Crystal; Space group; System; Functional; Result
Ti2Ni3Si4; P-3m1, no. 164; (11-20) facet, 3.8-Å-thick slab; DFT (r2SCAN); calculated energy band gap 0.00 eV
FeIr2Ni8; C2/m; (110) surface, 10.3 Å film; DFT-PBEsol; electron work function 4.94 eV